DFT results

Q: What does transition-state theory on HSE06-D3(BJ)//r²SCAN+rVV10 give for the reaction C2H5S2* + H* → ethanedithiol at a full inhibitor layer of 1,2-ethanedithiol (bound by ethanedithiol + OH* → C2H5S2* + H2O; 2.7 per nm²) on non-crystalline Al2O3 with 7.2 surface OH groups per square nanometer (1.11 nm² supercell) (remark: r2SCAN+rVV10 missed its lab check on layers' densities and losses; one patch of a glass that a learned potential made; the loss may only thin the layer; the reference surface relaxed to a lower form; the slab has a lower form)?
A: The log10 of the net rate per site in s⁻¹, ignoring competing reactions (150 °C) is 4.0, the log10 of the net rate per site in s⁻¹, ignoring competing reactions (250 °C) is 6.6, the log10 of the net rate per site in s⁻¹, ignoring competing reactions (350 °C) is 8.3 and the log10 of the net rate per site in s⁻¹, ignoring competing reactions (450 °C) is 9.6.

Task: estimate the ωB97X-D3(BJ) result for gaseous TiF(OH)3 (name: fluorotrihydroxotitanium).
Answer: Hirshfeld charge on the Ti atom 0.72 e, Hirshfeld charge on the F atom -0.26 e and Hirshfeld charge on each hydroxo ligand -0.16 e

Task: estimate the HSE06 on r²SCAN geometries result for an O atom (bonded to 2 In and 2 Zn; 3.75 Å from the defect) at interstitial H (charge +1; as a hydroxyl; nearest metals Ga at 2.3 Å, Ga at 2.3 Å, Zn at 2.4 Å, Zn at 2.5 Å and In at 2.6 Å) in amorphous multicomponent oxide with In, Ga and Zn cations in a mole ratio of 2:2:1 (remark: such values missed their lab check; a learned potential made the glass; includes a lasting rearrangement of the glass).
Answer: quadrupole coupling C_Q of ¹⁷O 3.92 MHz

Q: What does ωB97M-V//ωB97X-D3(BJ) give for the gas-phase dissociation InH2(OiPr)⁺ → InH(OiPr) + H⁺ (remark: not checked against measurements)?
A: The dissociation energy at 0 K is 7.87 eV.